{"formula": "LaBr3", "sg": "R-3", "case": "on the lattice of YBr3", "xc": "LDA", "hole mass (harmonic mean over directions) [m_e]": 1.147, "shear modulus (Hill average) [GPa]": 3.67, "Young's modulus (Hill average) [GPa]": 10.10, "elastic constant C11 [GPa]": 29.37, "elastic constant C12 [GPa]": 21.33}
{"formula": "C₃H₃BrN₂O₃", "sg": "P2₁/m, #11", "case": "(001) biaxial strain, ε = -1%", "xc": "r2SCAN+rVV10", "remark": "doubtful", "hole mass (harmonic mean over directions) [m_e]": 2.619}
{"formula": "Ca4Bi2O", "sg": "I4/mmm", "case": "+3.6% shear strain between [001] and [100]", "xc": "GGA-PBEsol", "hole mass (harmonic mean over directions) [m_e]": 0.187, "energy relative to the unstrained cell [meV/atom]": 2.539, "shear stress [GPa]": 0.874}
{"formula": "ordered Si₀.₃Ge₀.₇", "sg": "I4̄m2, #119", "xc": "r²SCAN", "hole mass (harmonic mean over directions) [m_e]": 0.126}
{"formula": "ZrPbIn₂O₆", "sg": "R3, #146", "xc": "GGA-PBEsol", "hole mass (harmonic mean over directions) [m_e]": 2.378, "median energy of the optical transitions [eV]": 6.213}
{"formula": "In₂PbTe₄", "sg": "I422, #97", "case": "fixed BaIn₂Te₄ cell", "xc": "r²SCAN", "hole mass (harmonic mean over directions) [m_e]": 0.383}
{"formula": "AlInO₃", "sg": "R3c, #161", "case": "(0001) biaxial strain, ε = -1.5%", "xc": "optB88-vdW", "hole mass (harmonic mean over directions) [m_e]": 2.166}
{"formula": "AlKSiO₄", "sg": "I4̄, #82", "case": "(001) biaxial strain, ε = -0.5%", "xc": "GGA-PBEsol", "hole mass (harmonic mean over directions) [m_e]": 2.529, "median energy of the optical transitions [eV]": 12.36, "energy relative to the unstrained cell [meV/atom]": 0.315, "mean in-plane stress, positive in tension [GPa]": -0.475}
{"formula": "Sr₆SbP₅", "sg": "P31m, #157", "case": "fixed Ca₆SbP₅ cell", "xc": "r²SCAN", "hole mass (harmonic mean over directions) [m_e]": 0.512}
{"formula": "C18H10S4", "sg": "P-1", "case": "at 4 GPa", "xc": "SCC-DFTB+LJ (tight binding)", "remark": "doubtful", "hole mass (harmonic mean over directions) [m_e]": 1.884}
{"formula": "Kr", "sg": "Fm-3m", "case": "at 6 GPa", "xc": "rVV10", "remark": "doubtful", "hole mass (harmonic mean over directions) [m_e]": 0.963}
{"formula": "CaAl2S4", "sg": "I422", "xc": "TASK", "remark": "doubtful", "hole mass (harmonic mean over directions) [m_e]": 1.139}
{"formula": "TiCsSe₂", "sg": "C2/c, #15", "case": "(100) biaxial strain, ε = -1%", "xc": "HSE06", "remark": "doubtful", "hole mass (harmonic mean over directions) [m_e]": 4.025}
{"formula": "calcium iodide", "sg": "Pnma, #62", "xc": "r²SCAN", "hole mass (harmonic mean over directions) [m_e]": 1.276, "shear modulus (Hill average) [GPa]": 7.17, "Young's modulus (Hill average) [GPa]": 18.15, "Poisson's ratio (Hill average)": 0.265, "longitudinal speed of sound in a polycrystal [km/s]": 2.418}
{"formula": "VLiTe₂", "sg": "P6₃/mmc, #194", "xc": "HSE06", "remark": "doubtful", "hole mass (harmonic mean over directions) [m_e]": 0.520}
{"formula": "B₇NP₆", "sg": "I4̄m2, #119", "xc": "r2SCAN-L", "hole mass (harmonic mean over directions) [m_e]": 0.317}
{"formula": "Na₃TeF", "sg": "Pm3̄m, #221", "xc": "PBEsol+D3(BJ)", "hole mass (harmonic mean over directions) [m_e]": 0.752}
{"formula": "CaO", "sg": "Pm-3m", "xc": "LDA", "hole mass (harmonic mean over directions) [m_e]": 0.716}
{"formula": "ZnAs₂Te", "sg": "R3m, #160", "case": "(0001) biaxial strain, ε = +1%", "xc": "r2SCAN+D4", "hole mass (harmonic mean over directions) [m_e]": 0.280, "energy relative to the unstrained cell [meV/atom]": 1.679, "mean in-plane stress, positive in tension [GPa]": 1.114}
{"formula": "AgScCa₂S₄", "sg": "P2/m, #10", "case": "uniaxially strained by +2.4% along [100]", "xc": "GLLB-SC", "hole mass (harmonic mean over directions) [m_e]": 0.670}
{"formula": "OCl₂", "sg": "I4₁/amd, #141", "case": "pressurized to 1 GPa", "xc": "r2SCAN+D3(BJ)", "remark": "doubtful", "hole mass (harmonic mean over directions) [m_e]": 1.895}
{"formula": "Ti₂ZrBaO₇", "sg": "C2, #5", "xc": "SCAN+rVV10", "remark": "doubtful", "hole mass (harmonic mean over directions) [m_e]": 2.199}
{"formula": "TiSr₃GeO₇", "sg": "I4mm, #107", "case": "fixed Sr₃TiSnO₇ cell", "xc": "GGA-PBEsol", "remark": "doubtful", "hole mass (harmonic mean over directions) [m_e]": 1.570}
{"formula": "wurtzite CdSe", "sg": "P63mc", "case": "+2.4% uniaxial strain along [1-100], other dimensions held", "xc": "mBJ", "hole mass (harmonic mean over directions) [m_e]": 0.446, "measured": "unstrained CdSe (P63mc): hole mass 0.6 m_e (density-of-states)"}
{"formula": "SrSbO3", "sg": "C2/m", "xc": "mBJ", "remark": "doubtful", "hole mass (harmonic mean over directions) [m_e]": 0.865}
{"formula": "monochlorosilane", "sg": "Cmc2₁, #36", "xc": "r2SCAN+rVV10", "remark": "doubtful", "hole mass (harmonic mean over directions) [m_e]": 1.798}
{"formula": "lithium scandate", "sg": "R3̄m, #166", "xc": "GGA-PBEsol", "hole mass (harmonic mean over directions) [m_e]": 1.120}
{"formula": "Zn₅HgS₅Se", "sg": "P3m1, #156", "xc": "HLE17", "hole mass (harmonic mean over directions) [m_e]": 0.650}
{"formula": "Au₂Cs₄SbP", "sg": "Amm2, #38", "xc": "r²SCAN", "hole mass (harmonic mean over directions) [m_e]": 1.021}
{"formula": "Zn₂Sb₂O₇", "sg": "C2/m, #12", "xc": "r²SCAN", "remark": "doubtful: the cell may not be fully relaxed", "hole mass (harmonic mean over directions) [m_e]": 2.678}
{"formula": "Pb₄MgSSe₄", "sg": "I4/m, #87", "case": "pressurized to 3 GPa", "xc": "GGA-PBEsol", "hole mass (harmonic mean over directions) [m_e]": 0.156}
{"formula": "SnCoTiLi", "sg": "F4̄3m, #216", "xc": "GGA-PBEsol", "hole mass (harmonic mean over directions) [m_e]": 1.327, "shear modulus (Hill average) [GPa]": 77.28, "Young's modulus (Hill average) [GPa]": 194.5, "elastic constant C11 [GPa]": 221.6, "elastic constant C12 [GPa]": 90.41}